Computed values

| Compound | Symmetry | Theory | Elastic constant C33 [GPa] | Elastic constant C44 [GPa] | Drude plasma energy (mean over directions) [eV] | Drude plasma energy (in the basal plane) [eV] | Drude plasma energy (along c) [eV] | Resistivity times mean free path, ρλ (mean over directions) [10⁻¹⁶ Ω m²] |
|---|---|---|---|---|---|---|---|---|
| SrCa2AuN | P4/mmm | DFT (PBEsol) | 96.07 | 23.56 | 3.232 | 3.244 | 3.207 | 23.02 |